According to hybrid DFT (HSE06), the W-Cr-Mo compound W2CrMo3 (space group Amm2, #38) has a density of states N(E) averaged over approximately E_F ± 0.4 eV of 0.442 states/eV per atom, a highest zone-center phonon frequency of the computed cell of 319.0 1/cm and a mixing energy relative to WCr2 and WMo2 in the I4/mmm structure of 42.26 meV atom⁻¹.

According to GFN1-xTB (tight binding), NbW3S2Se6 (space group P3m1, #156) has a density of states N(E) averaged over approximately E_F ± 0.4 eV of 0.345 states/eV per atom.

At the rVV10 level, MnS2 (space group R-3m) shows a density of states N(E) averaged over approximately E_F ± 0.4 eV of 0.359 states/eV per atom, a spin polarization around the Fermi energy of -23.61 % and a maximum local spin moment of 2.832 Bohr magnetons. Measurements on MnS2 (pyrite, Pa-3) find an ordered moment of 5 μB (for Mn).

At the r2SCAN+SOC level, Ga3AlSb3N (space group Pmm2, #25) shows a density of states N(E) averaged over approximately E_F ± 0.4 eV of 0.109 states/eV per atom.

At the DFT (PBEsol) level, the iron zinc telluride FeZn3Te4 (space group P-42m, #111) shows a density of states N(E) averaged over approximately E_F ± 0.4 eV of 0.380 states/eV per atom, a Hill shear modulus of 21.08 GPa, an E_VRH of 55.48 GPa, a C11 of 68.58 GPa, a C12 of 41.79 GPa and a C13 of 41.31 GPa.

At the hybrid DFT (HSE06) level, the Ta-Ru compound TaRu5 (space group Amm2, #38) shows a density of states N(E) averaged over approximately E_F ± 0.4 eV of 0.764 states/eV per atom.

According to DFT (PBEsol), Sc6BCSn2 (space group Fm-3m, #225) has a density of states N(E) averaged over approximately E_F ± 0.4 eV of 0.360 states/eV per atom, a Hill shear modulus of 80.99 GPa, an E_VRH of 190.9 GPa, a highest zone-center phonon frequency of the computed cell of 558.3 1/cm, a mixing energy relative to Sc3BSn and Sc3CSn in the Pm-3m structure of -6.756 meV atom⁻¹ and a Poisson's ratio from the Hill-averaged bulk and shear moduli of 0.179.

According to r2SCAN+D4, InAl5N4P2 (space group P3m1, #156) has a density of states N(E) averaged over approximately E_F ± 0.4 eV of 0.110 states/eV per atom.

According to DFT (r2SCAN), the Co-Zn-Ga-Sn compound Co6ZnGaSn4 (space group P6/mmm, #191) has a density of states N(E) averaged over approximately E_F ± 0.4 eV of 0.563 states/eV per atom, a spin polarization around the Fermi energy of -43.87 % and a maximum local spin moment of 1.602 Bohr magnetons.

According to DFT (LDA), the Ti-Mn-Fe compound Ti3Mn2Fe (space group P4/mmm, #123) has a density of states N(E) averaged over approximately E_F ± 0.4 eV of 0.975 states/eV per atom and a maximum local spin moment of 0.000 Bohr magnetons.

According to HSE12s, LiIn3Mn4Sn4 (space group I4mm) has a density of states N(E) averaged over approximately E_F ± 0.4 eV of 0.257 states/eV per atom, a spin polarization around the Fermi energy of 9.89 % and a maximum local spin moment of 4.596 Bohr magnetons.

At the r2SCAN+D3(BJ) level, the Li-Mg-Zn-Al compound Li3MgZn6Al2 (space group R3m, #160) shows a density of states N(E) averaged over approximately E_F ± 0.4 eV of 0.218 states/eV per atom.